{"compound": "CaC2", "space_group": "No. 71", "method": "r2SCAN shifted to the HSE06 gap", "refractive index at long wavelengths": 1.94, "electronic permittivity": 3.78, "refractive index at 589 nm": 2.00, "birefringence at long wavelengths": 0.351, "birefringence at 589 nm": 0.397, "Abbe number": 23, "measured": "CaC2 (I4/mmm): size of the birefringence 0.05 (at 589 nm); CaC2 (phase not stated): refractive index 1.75 (at 589 nm, tetragonal form)"}
{"compound": "Ba3MgH8", "space_group": "No. 186", "method": "r2SCAN shifted to the HSE06 gap", "refractive index at long wavelengths": 2.05, "electronic permittivity": 4.19, "refractive index at 589 nm": 2.13, "birefringence at long wavelengths": 0.027, "birefringence at 589 nm": 0.034, "Abbe number": 17}